Computed values

| compound | case | theory | remark | binding energy E$_b$ of the zinc 2p3/2 level with respect to the vacuum level of the surface without adsorbates (calibrated to one measured line) [eV] |
|---|---|---|---|---|
| (0001) face of wurtzite-structure ZnO after hydroxylation, carrying 5.6 OH bridges per nm² | surface Zn atom (bonded to 3 O, and to O of the adsorbate; 1.3 Å below the adsorbate-free surface's top heavy atom) beside intact adsorbed hexafluoroacetylacetone (enol), at a coverage of 0.92/nm² | r2SCAN ΔSCF on r2SCAN+rVV10 geometries | its lab check passed, but had no case like this; the slab has an unscreened polarization field; the slab's own field lowers the top's lines by roughly 0.2 eV against the substrate's; its calibration, in a metal, may not carry over; a bond of the surface opens | 1024.08 |